{"compound": "regular Si-Si bond with added F near the interface of nitrided SiO2 on Si(001)", "system": "1.2 Å from interface 1 on the Si side", "method": "HISS", "remark": "one site in one model; not checked against measurements", "binding energy referenced to a single F atom in vacuum (p-type limit with EF at the Si VBM, positive for exothermic binding) [eV]": 5.00, "E_bind (isolated F atom reference, EF = EV + Eg/2 of Si, > 0 if bound) [eV]": 4.30, "fluorine binding energy referenced to the free atom for a Fermi level at the silicon conduction band edge (positive when bound) [eV]": 4.10}
{"compound": "oxygen-vacancy–fluorine complex near the interface of an amorphous Al2O3 film on amorphous InGaZnO4", "system": "distance from interface 2 into the amorphous InGaZnO4: 2.5 Å", "method": "DFT-r2SCAN", "remark": "one site in one model; a nearby site is lower; a lower state of another sort isn't counted; not checked against measurements", "fluorine binding energy (positive when bound, relative to the free atom) for a charge-conserving reaction at q = +1 [eV]": 6.14}
{"compound": "oxygen-vacancy–fluorine complex near the interface of an amorphous Al2O3 film on amorphous InGaZn4O7", "system": "distance from interface 1 into the amorphous Al2O3: 0.1 Å", "method": "DFT-r2SCAN", "remark": "one site in one model; not checked against measurements", "fluorine binding energy (positive when bound, relative to the free atom) for a charge-conserving reaction at q = +1 [eV]": 6.75}
{"compound": "W substituting for Ga together with added F near the amorphous SiO2/amorphous InGaZnO4 interface (structural model 2)", "system": "distance from interface 1 into the amorphous InGaZnO4: 2.5 Å", "method": "HISS", "remark": "one site in one model; includes a wider rearrangement of the stack; not checked against measurements", "fluorine binding energy (positive when bound, relative to the free atom) for a charge-conserving reaction at q = +2 [eV]": 4.64, "F binding energy with EF at the valence band edge of a-InGaZnO4 (free-atom reference, positive = bound) [eV]": 1.38, "energy gain on capture of a free F atom (positive if bound), Fermi level at the centre of the a-InGaZnO4 gap [eV]": 3.16, "dissociation energy for release of a free F atom, EF = E_CBM of a-InGaZnO4 [eV]": 5.30}
{"compound": "oxygen-vacancy–fluorine complex near the interface of an amorphous Al2O3 film on amorphous SiO2", "system": "distance from interface 1 into the amorphous Al2O3: 0.6 Å", "method": "DFT-HSE06", "remark": "one site in one model; not checked against measurements", "fluorine binding energy (positive when bound, relative to the free atom) for a charge-conserving reaction at q = 0 [eV]": 3.93}
{"compound": "near-interfacial Si DB (three back bonds to C) with added F in a stack of SiO2 on (1-100)-face 4H-SiC", "system": "0.3 Å deep in the 4H-SiC, measured from interface 1", "method": "DFT-r2SCAN", "remark": "one site in one model; the site was built around H, so may be tight; a lower structure may be missing; not checked against measurements", "fluorine binding energy (positive when bound, relative to the free atom) for a charge-conserving reaction at q = 0 [eV]": 6.56, "Eb(F) (free-atom reference, EF = EV of 4H-SiC, positive if bound) [eV]": 5.47, "Eb vs. free F atom (EF = Ev + Eg/2 in 4H-SiC, > 0 if bound) [eV]": 6.56, "Eb vs. free F atom (EF = Ec of 4H-SiC, > 0 if bound) [eV]": 6.50}
{"compound": "oxygen-vacancy–fluorine complex near the interface of an amorphous HfO2 film on amorphous InGa3Zn2O8", "system": "distance from interface 1 into the amorphous HfO2: 5.8 Å", "method": "DFT-r2SCAN", "remark": "one site in one model; a lower structure may be missing; not checked against measurements", "F binding energy with EF at the valence band edge of a-InGa3Zn2O8 (free-atom reference, positive = bound) [eV]": 3.38, "energy gain on capture of a free F atom (positive if bound), Fermi level at the centre of the a-InGa3Zn2O8 gap [eV]": 4.23, "dissociation energy for release of a free F atom, EF = E_CBM of a-InGa3Zn2O8 [eV]": 5.09}
{"compound": "regular Si-Si bond with added F near the interface of Si4O5N2 on Si(001)", "system": "1.0 Å from interface 1 on the Si side", "method": "HISS", "remark": "one site in one model; not checked against measurements", "binding energy referenced to a single F atom in vacuum (p-type limit with EF at the Si VBM, positive for exothermic binding) [eV]": 5.23, "E_bind (isolated F atom reference, EF = EV + Eg/2 of Si, > 0 if bound) [eV]": 4.53}
{"compound": "O vacancy with added F near the interface of SiO2 on Si0.75Ge0.25(001) strained to Si", "system": "distance from interface 1 into the amorphous SiO2: 1.8 Å", "method": "HISS", "remark": "one site in one model; its depth differs with its charge; not checked against measurements", "E_bind(F) (relative to the isolated atom, εF at the VBM of Si0.75Ge0.25, positive if exothermic) [eV]": 5.28, "binding energy relative to an isolated F atom with the Fermi level at midgap of Si0.75Ge0.25 (positive = bound) [eV]": 4.69}
{"compound": "an O vacancy with added F near the interface of amorphous HfO2 on amorphous InGaZn4O7", "system": "0.2 Å into the amorphous HfO2 from interface 1", "method": "DFT-HSE06", "remark": "one site in one model; includes a wider rearrangement of the stack; not checked against measurements", "fluorine binding energy (positive when bound, relative to the free atom) for a charge-conserving reaction at q = +1 [eV]": 6.04}
{"compound": "a Si dangling bond (backed by two Si and one O) with added F near the interface of HfO2/SiO2 on Si(001)", "system": "0.5 Å into the Si from interface 4, the lower (001) face of Si against SiO2", "method": "DFT-HSE06", "remark": "one site in one model; the site was built around H, so may be tight; a lower structure may be missing; not checked against measurements", "fluorine binding energy (positive when bound, relative to the free atom) for a charge-conserving reaction at q = 0 [eV]": 6.23, "binding energy referenced to a single F atom in vacuum (p-type limit with EF at the Si VBM, positive for exothermic binding) [eV]": 5.98, "E_bind (isolated F atom reference, EF = EV + Eg/2 of Si, > 0 if bound) [eV]": 6.23, "fluorine binding energy referenced to the free atom for a Fermi level at the silicon conduction band edge (positive when bound) [eV]": 6.19}
{"compound": "Ge dangling bond (backed by two O and one Ge) with added F near the interface of GeO2 on Ge(001) (model 2)", "system": "distance from interface 1 into the amorphous GeO2: 1.2 Å", "method": "HISS", "remark": "one site in one model; the site was built around H, so may be tight; a lower structure may be missing; not checked against measurements", "fluorine binding energy (positive when bound, relative to the free atom) for a charge-conserving reaction at q = 0 [eV]": 5.12, "binding energy referenced to a single F atom in vacuum (p-type limit with EF at the Ge VBM, positive for exothermic binding) [eV]": 4.37, "E_bind (isolated F atom reference, EF = EV + Eg/2 of Ge, > 0 if bound) [eV]": 4.83, "fluorine binding energy referenced to the free atom for a Fermi level at the germanium conduction band edge (positive when bound) [eV]": 4.85}
{"compound": "a C dangling bond (backed by three Si) with added F near the interface of Al2O3 on 4H-SiC(0001)", "system": "1.0 Å into the 4H-SiC from interface 2, the C face, (000-1), of 4H-SiC against Al2O3", "method": "DFT-r2SCAN", "remark": "one site in one model; the site was built around H, so may be tight; a lower structure may be missing; not checked against measurements", "fluorine binding energy (positive when bound, relative to the free atom) for a charge-conserving reaction at q = 0 [eV]": 4.11, "Eb(F) (free-atom reference, EF = EV of 4H-SiC, positive if bound) [eV]": 4.11, "Eb vs. free F atom (EF = Ev + Eg/2 in 4H-SiC, > 0 if bound) [eV]": 5.47, "Eb vs. free F atom (EF = Ec of 4H-SiC, > 0 if bound) [eV]": 6.77}
{"compound": "oxygen-vacancy–fluorine complex near the interface of an amorphous HfO2 film on amorphous In3GaZn2O8", "system": "distance from interface 1 into the amorphous In3GaZn2O8: 1.2 Å", "method": "DFT-HSE06", "remark": "one site in one model; the defect moves or rebonds away from this site; a lower structure may be missing; not checked against measurements", "F binding energy with EF at the valence band edge of a-In3GaZn2O8 (free-atom reference, positive = bound) [eV]": 2.51, "energy gain on capture of a free F atom (positive if bound), Fermi level at the centre of the a-In3GaZn2O8 gap [eV]": 3.64, "dissociation energy for release of a free F atom, EF = E_CBM of a-In3GaZn2O8 [eV]": 4.78}
{"compound": "N dangling bond (backed by three Ga) with added F near the interface of Al2O3 on GaN(0001)", "system": "Al2O3/GaN interface 2, nitrogen-polar (000-1) orientation of the GaN, 1.3 Å into the GaN", "method": "HISS", "remark": "one site in one model; the site was built around H, so may be tight; a lower structure may be missing; not checked against measurements", "fluorine binding energy (positive when bound, relative to the free atom) for a charge-conserving reaction at q = 0 [eV]": 2.36, "E_bind(F) (relative to the isolated atom, εF at the VBM of GaN, positive if exothermic) [eV]": 2.36}
{"compound": "oxygen-vacancy–fluorine complex near the interface of an amorphous HfO2 film on amorphous SiO2", "system": "distance from interface 1 into the amorphous HfO2: 0.3 Å", "method": "HISS", "remark": "one site in one model; a lower structure may be missing; its depth differs with its charge; not checked against measurements", "F binding energy with EF at the valence band edge of a-HfO2 (free-atom reference, positive = bound) [eV]": 2.56, "energy gain on capture of a free F atom (positive if bound), Fermi level at the centre of the a-HfO2 gap [eV]": 5.74}
{"compound": "O vacancy with added F near the interface of orthorhombic Hf0.5Zr0.5O2(100) on amorphous SiO2", "system": "depth into orthorhombic Hf0.5Zr0.5O2 from interface 1: 0.3 Å", "method": "DFT-HSE06", "remark": "one site in one model; not checked against measurements", "fluorine binding energy (positive when bound, relative to the free atom) for a charge-conserving reaction at q = +1 [eV]": 6.85, "fluorine binding energy (positive when bound, relative to the free atom) for a charge-conserving reaction at q = 0 [eV]": 3.88, "fluorine binding energy (positive when bound, relative to the free atom) for a charge-conserving reaction at q = -1 [eV]": 3.33, "binding energy (positive if bound) relative to a free F atom (Fermi level at the VBM of orthorhombic Hf0.5Zr0.5O2) [eV]": 2.20, "binding energy (positive if bound) relative to a free F atom (Fermi level at mid-gap of orthorhombic Hf0.5Zr0.5O2) [eV]": 4.99, "binding energy (positive if bound) relative to a free F atom (Fermi level at the CBM of orthorhombic Hf0.5Zr0.5O2) [eV]": 3.29}
{"compound": "an As dangling bond (backed by one As, one Ga and one In) with added F near the interface of Al2O3 on As-terminated In0.5Ga0.5As(001)", "system": "0.9 Å into the In0.5Ga0.5As from interface 1, the upper As-terminated (001) face of In0.5Ga0.5As against Al2O3", "method": "DFT-HSE06", "remark": "one site in one model; the carrier is trapped on other atoms nearby; the site was built around H, so may be tight; a lower structure may be missing; the passivant doesn't stay bonded at the defect; the defect moves or rebonds away from this site; not checked against measurements", "fluorine binding energy (positive when bound, relative to the free atom) for a charge-conserving reaction at q = 0 [eV]": 4.82, "E_bind(F) (relative to the isolated atom, εF at the VBM of In0.5Ga0.5As, positive if exothermic) [eV]": 4.96}
{"compound": "an N vacancy with added F near the interface of SiO2 on the polar faces of GaN", "system": "1.3 Å into the GaN from interface 1, the Ga face, (0001), of GaN against SiO2", "method": "DFT-r2SCAN", "remark": "one site in one model; the defect moves or rebonds away from this site; includes a wider rearrangement of the stack; not checked against measurements", "fluorine binding energy (positive when bound, relative to the free atom) for a charge-conserving reaction at q = 0 [eV]": 4.67, "BE w.r.t. free F atom (positive = bound, EF at GaN CB edge) [eV]": 4.67}
{"compound": "oxygen-vacancy–fluorine complex near the interface of an amorphous Al2O3 film on amorphous In3GaZn2O8", "system": "distance from interface 1 into the amorphous In3GaZn2O8: 2.6 Å", "method": "HISS", "remark": "one site in one model; not checked against measurements", "fluorine binding energy (positive when bound, relative to the free atom) for a charge-conserving reaction at q = +1 [eV]": 5.30, "dissociation energy for release of a free F atom, EF = E_CBM of a-In3GaZn2O8 [eV]": 4.73}
{"compound": "oxygen-vacancy–fluorine complex near the interface of an amorphous HfO2 film on amorphous InGaZnO4", "system": "distance from interface 1 into the amorphous HfO2: 1.9 Å", "method": "HISS", "remark": "one site in one model; includes a wider rearrangement of the stack; a lower structure may be missing; not checked against measurements", "F binding energy with EF at the valence band edge of a-InGaZnO4 (free-atom reference, positive = bound) [eV]": 0.95, "energy gain on capture of a free F atom (positive if bound), Fermi level at the centre of the a-InGaZnO4 gap [eV]": 2.73, "dissociation energy for release of a free F atom, EF = E_CBM of a-InGaZnO4 [eV]": 4.51}
{"compound": "a Ga dangling bond (backed by three N) with added F near the interface of SiO2 on the polar faces of Al0.25Ga0.75N", "system": "0.5 Å into the Al0.25Ga0.75N from interface 1, the metal face, (0001), of Al0.25Ga0.75N against SiO2", "method": "DFT-r2SCAN", "remark": "one site in one model; the site was built around H, so may be tight; a lower structure may be missing; the passivant doesn't stay bonded at the defect; the defect moves or rebonds away from this site; not checked against measurements", "fluorine binding energy (positive when bound, relative to the free atom) for a charge-conserving reaction at q = 0 [eV]": 6.42, "fluorine binding energy (positive when bound, relative to the free atom) for a charge-conserving reaction at q = -1 [eV]": 6.40, "E_bind(F) (relative to the isolated atom, εF at the VBM of Al0.25Ga0.75N, positive if exothermic) [eV]": 3.96, "binding energy relative to an isolated F atom with the Fermi level at midgap of Al0.25Ga0.75N (positive = bound) [eV]": 5.41, "BE w.r.t. free F atom (positive = bound, EF at Al0.25Ga0.75N CB edge) [eV]": 6.42}